Computed values

At the r2SCAN+rVV10 level, the reaction O-Ti(NMe2)3* + H2O → O-Ti(NMe2)2(OH)* + HNMe2 (co-reactant's ligand exchange; following O-H* + Ti(NMe2)4 → O-Ti(NMe2)3* + HNMe2; the grafted Ti is bonded to two O of the surface) on hydroxylated monoclinic ZrO2(-111), with 4.5 bridging OH per nm² (1.33 nm² cell) (remark: this method missed its lab check on barriers; a higher saddle may lie on the way; a lower path may exist; the barrier may be largely the molecule's release from another site) shows an activation energy from the adsorbed state of 1.41 eV, a TS energy relative to isolated reactants of 0.21 eV and a back-reaction barrier from the surface-bound products of 0.70 eV.
According to r2SCAN, a pair made of Sn at the Ga position and an As vacancy (SnGa–VAs) in zinc-blende gallium arsenide (net spin moment: 1 μB for charge +1, 0 μB for charge 0, metastable defect configuration for charge +1) (remark: one charge is never the lowest (negative U); one vibration describes it poorly; such values missed their lab check) has a ħΩ (charge +1, +1/0 configuration coordinate) of 8 meV, a HR factor, q = 0, starting at the q = +1 geometry of 42, a ħΩ (charge 0, +1/0 configuration coordinate) of 13 meV and a spectral width of the emission at T = 0 K (e⁻ capture, initial q = +1) of 0.08 eV.
According to r2SCAN, an O atom (bonded to 3 Ga; 2.93 Å from the defect) at an O vacancy (charge 0; the missing O was bonded to 3 Ga and 1 Zn; nearest metals Ga at 1.6 Å, Ga at 1.8 Å, Ga at 2.1 Å, Zn at 2.7 Å and Ga at 3.5 Å) in amorphous GaZnO_x (Ga/Zn = 5/1) (remark: not checked against measurements; a learned potential made the glass; with the core hole its sign may differ) has an initial-state chemical shift of the O 1s binding energy from its mean in the defect-free film of -0.23 eV and an initial-state O 1s core-level shift (CLS) from the same atom's binding energy in the pristine structure of -0.04 eV.
At the HSE06 level, a pair made of Ga at the Al position and an interstitial Cu atom (Ga_Al–Cu_i) in alpha-alumina (charge +2, spin 1/2, about C1 symmetry, nucleus: Al with 6 O at 1.81 to 2.00 Å and 1 Cu at 2.24 Å, 2.24 Å from the atom with the most spin) shows a ²⁷Al nuclear quadrupole coupling constant (NQCC) of -1.72 MHz, a η_EFG of 0.15, an atomic spin population (Voronoi partitioning) of -0.003 electrons, a s-orbital spin population in the atom's PAW sphere of -0.001 electrons, a p contribution to the site's PAW-sphere spin magnetisation of -0.001 electrons and an integrated d spin density inside the atomic PAW sphere of -0.001 electrons.
According to RPBE//r2SCAN+rVV10, the ligand transfer F* + Hacac → acac* + HF, which hands acac to a top In atom (originally bonded to 3 O and 3 F) on fluorinated In2O3(111) surface of the bixbyite phase at a F coverage of 3.4 nm⁻² (surface unit cell of 1.78 nm²) (remark: not checked against measurements; the ligand ends on another atom) has an energy change from the most tightly bound state found to the separated products of 0.48 eV.
At the ωB97M-V//PBE0-D3(BJ) level, the gas-phase reaction Ti(SiMe3)(OMe)3 → Ti(OMe)3 + SiMe3 (remark: not checked against measurements) shows a Gibbs free energy of reaction at 500 K and 1 bar of 96 kJ mol⁻¹ and a Gibbs free energy of reaction at 700 K and 1 bar of 55 kJ mol⁻¹.
At the optB88-vdW//rev-vdW-DF2 level, Ru(Me-amd)2(CO)2 adsorbed on Ru/Si-terminated CsCl-type RuSi(110) (Me-amd: N,N'-dimethylacetamidinate) (remark: the same calculation in rev-vdW-DF2 missed its lab check) shows an adsorption energy ΔE_ads (exothermic negative) of -1.38 eV.
At the HSE06 on r2SCAN geometries level, substitutionally Si-doped MgZnO2 (Pmc21, 12.5% of Mg sites, 2.6×10²¹ cm⁻³) (atomically ordered alloy, neutral dopants on a regular lattice, r2SCAN cell of the dopant-free crystal, SOC off) (remark: not checked against measurements; the Fermi level is uncertain) shows an EF relative to the CB edge of 2.279 eV.
At the rev-vdW-DF2 level, SiHCl2 on Si-terminated tetragonal WSi2(112) with 6.4 preadsorbed Br atoms per nm² (1.24 nm² surface supercell) (remark: the surface itself rearranges; the layer rearranges into a higher form than its reference, and a lower one may exist; the layer has a lower arrangement that the search missed) shows a shortest Si_ads–Si_surf distance of 2.36 Å, a longest chlorine-silicon bond length in the adsorbate of 2.07 Å and a d(Si–H) in the adsorbate of 1.49 Å.
At the r2SCAN level, diffusion of the Si self-interstitial along the coincidence interface of Si-terminated NiSi2(111) with Ta-terminated WC-type TaN(0001) (matched at 7:12 surface cells, rotated by 10.9°, TaN strained by -1% and -1%) (remark: this method missed its lab check; an idealized interface; the defect's lowest form includes an antisite, and might come apart) shows a segregation energy of the defect from the NiSi2 lattice interior (negative = trapped at the boundary) of -3.41 eV.
According to r2SCAN, Cl_Mo at the (103)[010] symmetric tilt grain boundary in C11b MoSi2 (on the Mo site under the strongest compression, 1 solute/0.99 nm²) (remark: not checked against measurements) has a solute binding energy relative to a substitutional site in bulk MoSi2, negative if bound of -0.15 eV.
At the rev-vdW-DF2//r2SCAN+rVV10 level, the etch step (*Ge)2(*GeH)Ge(SH) + H2O(g) → (*Ge)2Ge(OH)(SH) + *GeH2 (H2O breaking the Ge-Ge dimer bond) on Ge(100)-(2×1) with mixed SH/H termination, one SH and one H on every dimer, all SH on a common side of the row (one Ge atom whose starting neighbours are S at 2.26, Ge at 2.45, Ge at 2.46 and Ge at 2.50 Å, A = 1.28 nm²) (remark: r2SCAN+rVV10 missed its lab check on barriers) shows an activation energy from the adsorbed state of 1.16 eV, a transition state energy with respect to the separated reactants of 0.79 eV and a reverse reaction barrier of 0.70 eV.